Formula & Space group & Case & Theory & Remark & Result \\
\hline
thermal ALD of MoSi2 on Si-terminated tetragonal MoSi2(112) from Mo(N(CH3)2)4, then SiH3Cl & - & doses: 10 Pa for 2 s then 100 Pa for 10 s, with 5 s purges & a mean-field microkinetic model on optB88-vdW//rev-vdW-DF2 (worse than guessing on published processes) & this model missed its lab check; growth from the precursor alone may be false; the model has no sink for the precursor's carbon, so any that stays limits growth; unlimited, CVD-like growth from an endless supply of gas, off the film's composition & net GPC (Mo, 200 °C) 1.3 atoms/nm²; net GPC (Si, 200 °C) 0.0078 atoms/nm² \\
α-cristobalite SiO2(101) slab with single (Q3) silanols at a coverage of 4.9 nm⁻² & - & surface O atom (bonded to Si, and to Hf of the adsorbate; 0.2 Å above the adsorbate-free surface's top heavy atom) beside the adsorbed product of the step O-Hf(MeCp)2(OMe)* + H → O-Hf(MeCp)2* + MeOH (earlier: Hf(MeCp)2Me(OMe) binds at O-H and loses Me as CH4), coverage 0.61 × 10¹⁴ cm⁻² & r2SCAN+rVV10 & the product may have lower forms & length of the O–Si bond 1.59 Å; O–Hf bond length to the adsorbate 2.02 Å \\
cubic W & Im-3m & point defect Pb_W & DFT (r2SCAN) & - & Ω_rel (supercell size: 216 sites) 6.0 Å3; nearest defect atom–W distance 2.83 Å; Bader charge on the Pb point-defect atom -0.25 e \\
monoclinic InGaZnO4 (indium gallium zinc oxide) & P2/m & point defect S_O, ordered cation arrangement, at the O site with 1 Ga and 3 In nearest neighbours, mean distance 2.15 Å, net magnetization 1 μB in charge state +1 and 0 μB in charge state 0, metastable structure in charge state +1 & DD-r2SCAN + one-dimensional multiphonon theory with HSE06 coupling & one charge is never the lowest (negative U); the carrier changes its orbital on the way; other routes probably dominate; such values missed their lab check badly, and real capture can be far faster & electron capture cross section by direct multiphonon emission at 300 K for the defect in charge state +1 3.4e-23 cm² \\
clean GaAs(001)-β2(2×4) & - & reaction SiH4(g) → SiH3* + H* (dissociative adsorption; SiH3 goes to the As atom and H to the Ga atom) at a threefold atom at the trench's edge and the dimer atom that it bears (bare Ga and bare As), 2.55 nm² simulation cell & transition-state theory on HSE06-D3(BJ)//r2SCAN+rVV10 & r2SCAN+rVV10 missed its lab check on barriers & log10 of the reaction rate per free site in s⁻¹ from the gas at 1 Torr and 400 °C -1.9; log10 of the reaction rate per free site in s⁻¹ from the gas at 1 Torr and 550 °C -1.0; log10 of the reaction rate per free site in s⁻¹ from the gas at 1 Torr and 700 °C -0.3; log10(k/s⁻¹) from the adsorbed state at 400 °C 3.8; log10(k/s⁻¹) from the adsorbed state at 550 °C 5.2; log10(k/s⁻¹) from the adsorbed state at 700 °C 6.2 \\
gas-phase reaction Hf(CH2SiMe3)(NMe2)3 → Hf(NMe2)3 + CH2SiMe3 & - & - & a collision-limit estimate on CCSD(T)//PBE0-D3(BJ) & not checked against measurements & log10(k∞,max/s⁻¹) at 200 °C -17.6; log10(k∞,max/s⁻¹) at 300 °C -10.9; log10(k∞,max/s⁻¹) at 400 °C -6.2 \\
amorphous TiO2 surface with an OH density of 4.1 nm⁻² & - & reaction O-H* + Ru(EtCp)2 → O-Ru(EtCp)* + EtCpH (Ru(EtCp)2 = bis(ethylcyclopentadienyl)ruthenium) at a full inhibitor layer of pyridine (bound by pyridine + H* → C5H6N*; 1.4 per nm²), less one molecule per cell,, 1.46 nm² periodic slab model & optB88-vdW//r2SCAN+rVV10 & not checked against measurements; one patch of a glass that a learned potential made & apparent barrier (transition state vs. separated reactants) 0.56 eV; Ea from the adsorbed state 1.69 eV; transition-state energy difference between the inhibited and uninhibited surfaces (inhibited − uninhibited, each at its best site) 0.53 eV; reaction energy from the separated reactants to the adsorbed products -0.22 eV; reaction energy from the separated reactants to the separated products 0.88 eV \\
gaseous TiCl(OH)2 & - & name: chlorodihydroxotitanium & CCSD(T)//ωB97X-D3(BJ) & not checked against measurements; a ground state's spin is unsure & AEA 0.55 eV; vertical detachment energy (VDE) of the anion 1.20 eV \\
isolated slab with 12 metal-atom layers built from bulk ferroelectric Pca21 HfO2 in the (101) orientation & - & P ∥ c, OH⁻(ads) on the P+ face and H⁺(ads) on the P− face, 1 of each per 36 Å² cell & r2SCAN on r2SCAN+rVV10 geometries & not checked against measurements & surface energy (mean of both faces, relative to the crystal and free H2O at 0 K) 1.34 J/m2; E_form from bulk monoclinic P21/c and free molecular H2O at 0 K 314.7 meV per cation; relative energy of the parent bulk polymorph, referenced to bulk monoclinic P21/c 61.7 meV per cation; ΔE per surface charge pair added by H2O uptake, vs. the bare slab (negative if favorable) -4.071 eV \\
cubic intermetallic RuAl & Pm-3m & carbon diffusing interstitially, rate-limiting transition state for 3D diffusion, C with 2 Ru and 2 Al neighbors & DFT (r2SCAN) & - & partial charge on carbon from Bader analysis -1.39 e; V_Bader(C) 10.4 Å3 \\
gas-phase dissociation SnMe(NMe2)3 → Sn(NMe2)3 + CH3 & - & - & B2GP-PLYP-D3(BJ)//ωB97X-D3(BJ) & not checked against measurements & BDE at 0 K 2.59 eV \\
the reaction CH2CH* → C2H2* + H* on Rh(211) & - & - & harmonic transition-state theory on RPBE//rev-vdW-DF2 & - & 200 °C forward rate constant, log10(k/s⁻¹) 6.8; 300 °C forward rate constant, log10(k/s⁻¹) 7.8; 400 °C forward rate constant, log10(k/s⁻¹) 8.5; common logarithm of the rate constant of the back reaction in s⁻¹ per site, at 300 °C and unit coverages 6.0 \\
one bismuth atom on an unsupported, defect-free monolayer of 1H-WSe2 & - & at the saddle point for penetration through the sheet & r2SCAN+rVV10 & - & out-of-plane distance from the center plane of the sheet 1.39 Å; atoms-in-molecules (AIM) charge on Bi 0.51 e; Hirshfeld-partitioned spin magnetization on Bi 0.20 μB; total magnetization 1 μB; nearest-neighbor Bi–Se distance 2.54 Å; nearest-neighbor Bi–W distance 2.69 Å \\
cubic Ge & Fd-3m & B_Ge at the (111) intrinsic stacking fault, q = -1 & PBEsol on rescaled r2SCAN geometries (VASP) & not checked against measurements & segregation energy at the site closest to the fault plane (negative = bound) 0.075 eV; E_seg at the most stable site near the fault, negative for binding 0.014 eV \\
Ge-doped monoclinic ZrO2 (P21/c) with 25% of cation sites substituted & - & relaxed lattice parameters and positions (zero stress), one Zr24Ge8O64 SQS, no configurational averaging & r2SCAN+rVV10 & not checked against measurements; the monoclinic phase is strongly distorted & Hill-averaged bulk modulus 167 GPa; shear modulus (Voigt–Reuss–Hill average) 62 GPa \\
the gas-phase reaction PdCp(allyl) + H2O → Pd(allyl)(OH) + CpH & - & - & transition-state theory on r2SCAN-D4//PBE0-D3(BJ) & not checked against measurements; the saddle lies below the separated products; the barrier from the reactants' complex may be much higher & log10 of the effective first-order rate constant in s⁻¹ for 100 Pa of coreactant at 200 °C -5.0; log10 of the effective first-order rate constant in s⁻¹ for 100 Pa of coreactant at 300 °C -2.7; log10 of the effective first-order rate constant in s⁻¹ for 100 Pa of coreactant at 400 °C -1.4 \\
second transition state in the aqueous cleavage of the Si-O bond of Si(OSiH3)F2-OSiH3 (a cluster model of SiO2) by water (helped by H2PO4⁻) & - & 3 further explicit waters, etchant at 1 mol/L, associative path; at this point: H transfer & B3LYP-D4/C-PCM & - & d(Si–O) for the bond to the leaving group 1.650 Å; magnitude of the imaginary frequency ν‡ 336 cm⁻¹ \\
a-InGaZnO (In:Ga:Zn = 10:1:1) & - & O atom (bonded to 2 In and 1 Ga at 1.90 to 2.17 Å), melt-quench model no. 2, without defects & HSE06 on r2SCAN geometries & such values missed their lab check; a learned potential made the glass & ¹⁷O quadrupole coupling constant (C_Q) 4.63 MHz \\
the reaction MoO2Cl2* → MoO2Cl* + Cl* on Mo(110) precovered with 5.3 H per nm² & - & 1.12 nm² cell & harmonic transition-state theory on RPBE//rev-vdW-DF2 & may be too fast, as any rise to the separated fragments isn't counted & log10 of the probability of reaction per impinging gas molecule at 300 °C, provided the layer does not block it 0.0 \\
the aqueous reaction NH3 + W(O)2(OH)(OW(O)2(OH)) → W(O)2(OH)(NH2) + W(O)2(OH)2 & - & undissociated molecules at 1 mol/L in pure water, no explicit solvent & LC-ωPBE-D3(BJ)/SMD//B3LYP-D4 & checked against only a few measurements & ΔG_rxn at 25 °C 19.2 kJ/mol \\
gas-phase reaction InCl2(NiPr2) → InCl2 + NiPr2 & - & - & PBE0-D3(BJ) & - & R(In-N_LG) in the reactant, LG = leaving group 2.004 Å; total Wiberg-Mayer bond order to the leaving ligand 0.94; relaxed stretching force constant of the bond being broken 262 N/m; Q_Bader(L), L = leaving ligand, reactant geometry -0.41 e; ΔE_elec for dissociation into unrelaxed fragments 245 kJ/mol \\
cubic intermetallic Al2Y & Fd-3m & point defect Al_i & RPBE + transition-state theory with r2SCAN vibrations & the same calculation in r2SCAN missed its lab check on diffusion in compounds & log10(D_defect / cm² s⁻¹) at 300 °C -4.3 \\
reaction Ir(EtCp)(chd)* + O* → Ir(cyclo[CH2CHCHCHCHCH])(EtCp)* + OH* on Ir(111) & - & chd: 1,3-cyclohexadiene & rev-vdW-DF2 & - & C-H separation at the saddle point for the dissociating bond 1.43 Å; r(H···O) of the newly forming bond in the transition structure 1.17 Å; imaginary frequency of the transition state (magnitude, rigid slab) 1119 cm⁻¹; net Bader charge of the adsorbate at the transition state -0.11 e; E_ZPE(TS) − E_ZPE(IS) -0.11 eV \\
diamond cubic Si & Fd-3m & interstitial Tc, charge -1, spin 1, about Td symmetry, nucleus: Si with 4 Si at 2.35 to 2.36 Å, 5.93 Å from the atom with the most spin, mean of 12 alike & r2SCAN on HSE06 geometries & sensitive to the k-mesh; the isotropic part lacks core polarization & ²⁹Si Fermi contact term -6.55 MHz; silicon-29 dipolar hyperfine coupling constant (A∥ − A_iso)/2 -0.40 MHz \\
tetragonal intermetallic TiAl & P4/mmm & freestanding 0.92-nm-thick (111)-oriented thin film, 4 atomic monolayers, 300 K, J ∥ [11-2], 4-atom cell indexing & DFT (r2SCAN) & not checked against measurements; magnetic here, unlike the bulk, perhaps spuriously; functionals differ widely on its moments & G_ball/W 6.37 G₀/nm; ballistic conductance per unit cross-sectional area 0.533 ×10¹⁵ S/m²; Sharvin conductance per unit area relative to the bulk value 0.670; conductivity ratio σ/σ_bulk assuming equal, constant relaxation times 0.576; majority-spin ballistic conductance fraction G_maj/(G_maj + G_min) 55 % \\
a-Si3N4 with 4.3 NH2/nm² and 4.3 NH/nm² & - & reaction [C5HF6O2]* + Hf(NMe2)4 → NMe2* + [C5HF6O2]Hf(NMe2)3 (Hf(NMe2)4 = tetrakis(dimethylamido)hafnium) at a full inhibitor layer of hexafluoroacetylacetone (enol) (bound by Hhfac + NH2* → C5HO2F6* + NH3; 1.7 per nm²), less one molecule per cell,, A = 1.16 nm², P = 10 Pa & transition-state theory on rev-vdW-DF2//r2SCAN+rVV10 & not checked against measurements; from a constrained structure, not a true saddle; its edge-sharing tetrahedra may be unusually reactive; one patch of a glass that a learned potential made; the slab has a lower form; with estimated vibrations & log10 of the site-normalised net rate (s⁻¹) at 150 °C, parallel reactions not considered -24.7; log10 of the site-normalised net rate (s⁻¹) at 250 °C, parallel reactions not considered -20.8; log10 of the site-normalised net rate (s⁻¹) at 350 °C, parallel reactions not considered -18.2 \\
Mg/Zr co-substituted wurtzite AlN with cation-site fractions of 8.33% Mg and 8.33% Zr & - & (0001) epitaxial film, +3% biaxial strain, alloy modeled by one Al40Mg4Zr4N48 SQS & DFT-PBEsol & not checked against measurements & piezoelectrically stiffened longitudinal sound velocity along the c axis 8.79 km s⁻¹ \\
an adatom of Se on free-standing monolayer h-BN & - & - & hybrid DFT (HSE06) & not checked against measurements & E_form of the neutral state, Se-rich limit (μ_Se = bulk Se) 2.15 eV \\
free-standing (110) film of 16 cation layers cut from zinc blende (F-43m) AlN & - & indices based on a 4.4 × 4.4 × 4.4 Å unit cell, bare surfaces & PBEsol on r2SCAN+rVV10 geometries & not checked against measurements & surface energy (mean of both faces) 2.46 J/m2; E − E_bulk(wurtzite, P63mc) 302.8 meV per cation; energy of the crystal that it was cut from relative to the bulk wurtzite (P63mc) phase 44.7 meV per cation; unsigned vacuum potential jump ΔV_vac between opposite faces 0.00 eV \\
amorphous ternary oxide containing indium and gallium in a mole ratio of 3 to 1 & - & O atom (bonded to 3 In; to 3 In and 1 Ga without the defect; 3.00 Å from the defect) at interstitial H (charge -1; as a hydroxyl; nearest metals In at 2.6 Å, In at 2.6 Å, In at 2.6 Å, In at 2.8 Å and In at 3.1 Å) & DFT (r2SCAN) & such values missed their lab check; a learned potential made the glass; it may ionize in a larger cell; metals trap two of the electrons, and in HSE06 such forms are almost never as stable as charge +1; includes a lasting rearrangement of the glass & ¹⁷O quadrupole coupling constant (C_Q) 3.21 MHz; asymmetry parameter η of the electric field gradient tensor 0.48 \\
amorphous MoO3 with 4.1 × 10¹⁴ OH/cm² (model of Mo native oxide) & - & reaction O-H* + Ru(EtCp)(NC4H4) → O-Ru(EtCp)* + pyrrole (Ru(EtCp)(NC4H4) = (ethylcyclopentadienyl)(pyrrolyl)ruthenium), A = 1.46 nm², P = 10 Pa & transition-state theory on rev-vdW-DF2//r2SCAN+rVV10 & this method missed its lab check on sticking probabilities; an upper limit; from a constrained structure, not a true saddle; one patch of a glass that a learned potential made; with estimated vibrations & Arrhenius Ea of the reaction from the adsorbed state at 250 °C 0.55 eV; log k (base 10, k in s⁻¹) for the surface reaction from the adsorbed state at 250 °C 7.3; log10 of the reaction probability per impingement at T = 250 °C -0.1 \\
hydroxylated (0001) face of La2O3 in the hexagonal phase with an areal density of 10.0 OH per nm² & - & band of the bend of OH bonded to two La (the higher in wavenumber of 2 such; one mode per cell), slab model with a cell area of 1.2 nm² & DFT-PBEsol & not checked against measurements; one of several forms of this termination; rough, from few k-points & in-plane infrared intensity Ix + Iy per cell 220 km/mol \\